crystal	system	theory	remark	stable defect charge from VBM to CBM of amorphous InGaZnO4 [e]
O vacancy near the amorphous SiO2/amorphous InGaZnO4 interface (model 2)	5.5 Å into the amorphous InGaZnO4 from interface 2, at a site bonded to 3 Ga + 1 In	HISS	one site in one model; shallow levels aren't counted; a lower structure may be missing	2